DFT-HSE06 predicts that a gold atom occupying a platinum lattice site in Ti₆PtSn in Pm-3, cubic (1 in 4) has a D(E) averaged from about 0.4 eV below to about 0.4 eV above EF of 0.628 states/eV per atom.
PBEsol+SOC gives PrBi2O4I in P4/mmm a D(E) averaged from about 0.4 eV below to about 0.4 eV above EF of 0.768 states/eV per atom, a largest local magnetic moment (spin contribution) of 1.707 μ_B and a largest absolute orbital contribution to an atom's magnetic moment of 1.400 μ_B.
r²SCAN+SOC gives an indium atom occupying an antimony lattice site in Sn₄SbAs₂ in I-42m, tetragonal (1 in 5) a D(E) averaged from about 0.4 eV below to about 0.4 eV above EF of 0.287 states/eV per atom.
HSE12s gives a bismuth atom occupying a selenium lattice site (site 6 of 9) in Ti₂Sn₃SSe₉ in P1, triclinic (1 in 18) a D(E) averaged from about 0.4 eV below to about 0.4 eV above EF of 0.114 states/eV per atom.
DFT-HSE06 gives Ti₃IrCo₂ in P-3m1, trigonal a D(E) averaged from about 0.4 eV below to about 0.4 eV above EF of 0.379 states/eV per atom, a spin polarization near the Fermi level of 59.74 % and a largest local magnetic moment (spin contribution) of 1.819 μ_B.
r²SCAN+D4 gives Ga substituting for Au (site 3 of 3) in Au5Ag in P-6m2 (20% Ga) a D(E) averaged from about 0.4 eV below to about 0.4 eV above EF of 0.262 states/eV per atom.
r²SCAN+SOC predicts that a neutral missing palladium atom in RhPd₃ in Pm-3m, cubic (32-atom cell) has a D(E) averaged from about 0.4 eV below to about 0.4 eV above EF of 1.562 states/eV per atom.
DFT-HSE06 predicts that a lead atom occupying a titanium lattice site in Ti₂Te in I4/mmm, tetragonal (1 in 18) has a D(E) averaged from about 0.4 eV below to about 0.4 eV above EF of 0.585 states/eV per atom.